CaScCo4 (F-43m) by r2SCAN => Sc 3d electron count per atom (filled states) 2.0, band center ε_3d − E_F of occupied Sc states -2.04 eV, Co 3d electron count per atom (filled states) 7.8, band center ε_3d − E_F of occupied Co states -2.52 eV
V2Pd9Cu (P4/mmm) by r2SCAN => V 3d electron count per atom (filled states) 3.7, band center ε_3d − E_F of occupied V states -2.05 eV, Pd 4d electron count per atom (filled states) 9.3, band center ε_4d − E_F of occupied Pd states -2.98 eV, Cu 3d electron count per atom (filled states) 9.8, band center ε_3d − E_F of occupied Cu states -2.00 eV
CePuAl4 (F-43m) by r2SCAN => Pu 5f electron count per atom (filled states) 5.5, band center ε_5f − E_F of occupied Pu states -0.88 eV, Al 3p electron count per atom (filled states) 2.0, band center ε_3p − E_F of occupied Al states -2.97 eV
La2In2Ga (C2/m) by r2SCAN => La 5d electron count per atom (filled states) 2.0, band center ε_5d − E_F of occupied La states -1.55 eV, La 4f electron count per atom (filled states) 0.1, band center ε_4f − E_F of occupied La states -1.10 eV, In 5s electron count per atom (filled states) 1.1, band center ε_5s − E_F of occupied In states -5.52 eV
PdSbS (Pca2_1) by r2SCAN => S 3p electron count per atom (filled states) 4.6, band center ε_3p − E_F of occupied S states -4.00 eV
CsRbTeSe3 (C2/m) by r2SCAN+rVV10 => Cs 5p electron count per atom (filled states) 6.0, centroid of the occupied Cs 5p PDOS (E_VBM = 0) -7.76 eV, Rb 4p electron count per atom (filled states) 6.0, centroid of the occupied Rb 4p PDOS (E_VBM = 0) -10.12 eV, Te 5s electron count per atom (filled states) 1.8, centroid of the occupied Te 5s PDOS (E_VBM = 0) -11.71 eV
YPdCuGa2 (I-4m2) by r2SCAN => Ga 4s electron count per atom (filled states) 1.1, band center ε_4s − E_F of occupied Ga states -6.95 eV, Ga 4p electron count per atom (filled states) 2.5, band center ε_4p − E_F of occupied Ga states -2.80 eV
CaInSnBi (Pmmm) by r2SCAN+rVV10 => In 5s electron count per atom (filled states) 1.5, band center ε_5s − E_F of occupied In states -4.82 eV, In 5p electron count per atom (filled states) 2.0, Sn 5s electron count per atom (filled states) 1.7, band center ε_5s − E_F of occupied Sn states -6.81 eV, Sn 5p electron count per atom (filled states) 2.7
double perovskite LiLa2RuO6 by r2SCAN => O 2p electron count per atom (filled states) 4.8, centroid of the occupied O 2p PDOS (E_VBM = 0) -2.63 eV
LaIr2O6 (P-31m) by r2SCAN => La 5d electron count per atom (filled states) 1.0, centroid of the occupied La 5d PDOS (E_VBM = 0) -4.46 eV, La 4f electron count per atom (filled states) 0.2, centroid of the occupied La 4f PDOS (E_VBM = 0) -3.02 eV, Ir 5d electron count per atom (filled states) 6.5, centroid of the occupied Ir 5d PDOS (E_VBM = 0) -3.72 eV
Li2InBr3 (P-4m2) by r2SCAN+rVV10 => In 5s electron count per atom (filled states) 1.9, centroid of the occupied In 5s PDOS (E_VBM = 0) -2.16 eV, In 5p electron count per atom (filled states) 0.8, Br 4p electron count per atom (filled states) 5.6, centroid of the occupied Br 4p PDOS (E_VBM = 0) -1.98 eV
Sr4N2ICl (R-3m) by r2SCAN+rVV10 => N 2p electron count per atom (filled states) 4.9, centroid of the occupied N 2p PDOS (E_VBM = 0) -0.32 eV, I 5p electron count per atom (filled states) 5.7, centroid of the occupied I 5p PDOS (E_VBM = 0) -3.28 eV, Cl 3p electron count per atom (filled states) 5.7, centroid of the occupied Cl 3p PDOS (E_VBM = 0) -4.95 eV
Sc4Ag3In2 (C2/m) by r2SCAN => In 5p electron count per atom (filled states) 2.9, band center ε_5p − E_F of occupied In states -2.33 eV
Y2Rh (C2/m) by r2SCAN => Y 4d electron count per atom (filled states) 1.9, band center ε_4d − E_F of occupied Y states -1.77 eV, Rh 4d electron count per atom (filled states) 8.4, band center ε_4d − E_F of occupied Rh states -2.55 eV
La2Zn4InGa3 (P-4m2) by r2SCAN => La 5d electron count per atom (filled states) 2.4, band center ε_5d − E_F of occupied La states -2.21 eV, La 4f electron count per atom (filled states) 0.2, band center ε_4f − E_F of occupied La states -1.53 eV, Zn 3d electron count per atom (filled states) 9.9, band center ε_3d − E_F of occupied Zn states -7.55 eV
TaNbSn4 (I4/mcm) by r2SCAN => Sn 5p electron count per atom (filled states) 2.6, band center ε_5p − E_F of occupied Sn states -2.94 eV
LaCuAl4Ge2 (R-3m) by r2SCAN => La 5d electron count per atom (filled states) 2.1, band center ε_5d − E_F of occupied La states -2.86 eV, La 4f electron count per atom (filled states) 0.2, band center ε_4f − E_F of occupied La states -1.90 eV, Cu 3d electron count per atom (filled states) 9.7, band center ε_3d − E_F of occupied Cu states -4.64 eV
CaLaPd8B2 (P6/mmm) by r2SCAN => B 2p electron count per atom (filled states) 2.3, band center ε_2p − E_F of occupied B states -4.62 eV
LaCuSi3 (I4mm) by r2SCAN => La 5d electron count per atom (filled states) 2.3, band center ε_5d − E_F of occupied La states -3.78 eV, La 4f electron count per atom (filled states) 0.3, band center ε_4f − E_F of occupied La states -1.99 eV, Cu 3d electron count per atom (filled states) 9.6, band center ε_3d − E_F of occupied Cu states -4.37 eV
NbVIr2Ge2 (Pm) by r2SCAN => Ge 4s electron count per atom (filled states) 1.4, centroid of the occupied Ge 4s PDOS (E_VBM = 0) -9.04 eV, Ge 4p electron count per atom (filled states) 3.0, centroid of the occupied Ge 4p PDOS (E_VBM = 0) -3.30 eV
K2Yb2BiSb (P4mm) by r2SCAN+rVV10 => K 3p electron count per atom (filled states) 6.0, centroid of the occupied K 3p PDOS (E_VBM = 0) -15.83 eV, Yb 5d electron count per atom (filled states) 1.5, Yb 4f electron count per atom (filled states) 13.9, centroid of the occupied Yb 4f PDOS (E_VBM = 0) -0.06 eV, Bi 6s electron count per atom (filled states) 1.6
LuIr3B2 (P6/mmm) by r2SCAN => Lu 5d electron count per atom (filled states) 2.1, band center ε_5d − E_F of occupied Lu states -3.45 eV, Lu 4f electron count per atom (filled states) 14, band center ε_4f − E_F of occupied Lu states -5.03 eV, Ir 5d electron count per atom (filled states) 7.8, band center ε_5d − E_F of occupied Ir states -3.81 eV
Sc5Mg2Cu2In (P4/mbm) by r2SCAN => In 5p electron count per atom (filled states) 3.0, band center ε_5p − E_F of occupied In states -1.95 eV
Rb3SBr (Pnma) by r2SCAN+rVV10 => Rb 4p electron count per atom (filled states) 6.0, centroid of the occupied Rb 4p PDOS (E_VBM = 0) -10.99 eV, S 3p electron count per atom (filled states) 5.4, centroid of the occupied S 3p PDOS (E_VBM = 0) -0.26 eV, Br 4p electron count per atom (filled states) 5.8, centroid of the occupied Br 4p PDOS (E_VBM = 0) -3.13 eV
YMg6Zn6 (Immm) by r2SCAN => Y 4d electron count per atom (filled states) 3.1, band center ε_4d − E_F of occupied Y states -1.61 eV, Zn 3d electron count per atom (filled states) 10, band center ε_3d − E_F of occupied Zn states -7.70 eV
TiPdPt14 (P4/mmm) by r2SCAN => Ti 3d electron count per atom (filled states) 2.7, band center ε_3d − E_F of occupied Ti states -3.05 eV, Pd 4d electron count per atom (filled states) 9.2, band center ε_4d − E_F of occupied Pd states -2.94 eV, Pt 5d electron count per atom (filled states) 8.9, band center ε_5d − E_F of occupied Pt states -3.44 eV
HfIrGa (P-62m) by r2SCAN => Ga 4p electron count per atom (filled states) 2.4, band center ε_4p − E_F of occupied Ga states -3.43 eV
C28H24Cl2CuN16O8 (P-1) by r2SCAN+rVV10 => N 2p electron count per atom (filled states) 3.2, centroid of the occupied N 2p PDOS (E_VBM = 0) -4.67 eV, H 1s electron count per atom (filled states) 0.7, centroid of the occupied H 1s PDOS (E_VBM = 0) -5.80 eV, Cl 3p electron count per atom (filled states) 1.4, centroid of the occupied Cl 3p PDOS (E_VBM = 0) -7.87 eV
C12H28N12O2 (P-1) by r2SCAN+rVV10 => N 2p electron count per atom (filled states) 3.2, centroid of the occupied N 2p PDOS (E_VBM = 0) -4.09 eV
Au6ZnGa (P-1) by r2SCAN => Ga 4p electron count per atom (filled states) 2.4, band center ε_4p − E_F of occupied Ga states -4.34 eV
C10H9Cl2N3O5 (P-1) by r2SCAN+rVV10 => N 2p electron count per atom (filled states) 3.4, centroid of the occupied N 2p PDOS (E_VBM = 0) -5.64 eV, Cl 3p electron count per atom (filled states) 5.0, centroid of the occupied Cl 3p PDOS (E_VBM = 0) -3.60 eV
Y3Co2Ga9 (Immm) by r2SCAN => Y 4d electron count per atom (filled states) 2.2, band center ε_4d − E_F of occupied Y states -2.69 eV, Co 3d electron count per atom (filled states) 7.9, band center ε_3d − E_F of occupied Co states -1.85 eV, Ga 4s electron count per atom (filled states) 1.0, band center ε_4s − E_F of occupied Ga states -7.23 eV